Simulation summary

| Compound | Symmetry | Functional | Result |
|---|---|---|---|
| VFeCo2 | P4/mmm | r²SCAN | reflectivity (450 nm) 58 %; reflectivity (550 nm) 65 %; reflectivity (633 nm) 66 %; reflectivity (650 nm) 66 % |
| YPaSe4 | C2/m | r²SCAN | r2SCAN-calculated gap in the absence of spin-orbit effects 1.21 eV |
| Ca2ZnIn2 | C2/m | r²SCAN | G-modulus 24.3 GPa; E-modulus 61.3 GPa; Poisson's coefficient ν 0.26; ρ 4.67 g/cm³; bulk modulus B 42.6 GPa; universal anisotropy 0.23 |
| SrCu5Au7 | Imm2 | r²SCAN | density of states at the Fermi level with spin-orbit coupling 0.26 per eV per atom |
| MoNiB$_2$ | P2$_1$/m, #11 | r²SCAN | reflectivity (450 nm) 50 %; reflectivity (550 nm) 52 %; reflectivity (633 nm) 55 %; reflectivity (650 nm) 55 % |
| MgRhCu$_2$ | P4/mmm, #123 | r²SCAN | enthalpy of formation -0.2 eV per atom |
| La$_6$Ga$_2$Si | Immm, #71 | r²SCAN | resistivity–mean free path product along the worst axis 51.7 ×10⁻¹⁶ Ω m² |
| ThGa | Pnma, #62 | r²SCAN | density of states at the Fermi energy 0.72 per eV per atom |
| Na$_2$TiS$_3$ | C2/m, #12 | r²SCAN | number of 3d electrons per titanium atom in filled states 2.5; number of 3p electrons per sulfur atom in filled states 4.9; DOS-weighted average of E − E$_{VBM}$ over occupied S 3p states -2.07 eV |
| Ga$_2$S$_3$ (digallium trisulfide) | C2/m, #12 | r²SCAN+rVV10 shifted to the HSE06 gap | computed energy difference ΔE (absorption onset minus band gap) 0.32 eV; absorption threshold for vertical transitions at α = 10 μm⁻¹ 4.21 eV; absorption coefficient at 589 nm from direct transitions 0.00 per μm; ideal PCE at 0.5 μm absorber thickness (direct transitions only) 7.6 % |
| K2AcPuSe4 | P2/m | r²SCAN+rVV10 | distance between the nearest plutonium and selenium atoms 2.96 Å; distance between the nearest actinium and selenium atoms 3.09 Å; distance between the nearest potassium and selenium atoms 3.28 Å |
| LiMnTeO6 | P312 | r²SCAN | asymmetry parameter η of the Te EFG tensor 0.00; zz component of the O electric-field-gradient tensor in its principal axis system 7.62 ×10²¹ V/m²; asymmetry parameter η of the O EFG tensor 0.73; abs(C$_Q$) for O 4.72 MHz; O NQR frequency ν$_{NQR}$ (highest line) 1.31 MHz |